First-principles data

crystal & system & method & remark & average bond length d$_{avg}$ of O coordinated to 4 metal atoms at the surface with lower E$_{vac}$ [angstrom] & average Bader charge of 4-fold cation-coordinated oxygen at the lower-vacuum-level surface [e] \\
\hline
m-Hf$_{0.5}$Zr$_{0.5}$O$_{2}$ ($\bar{1}$11) slab in vacuum (P21/c, 5 cation layers) & alternating Hf and Zr planes, 4 O replaced by NH per 44 Å² cell on each surface & r²SCAN+rVV10 & not checked against measurements; sensitive to the arrangement of H & 2.18 & -1.36 \\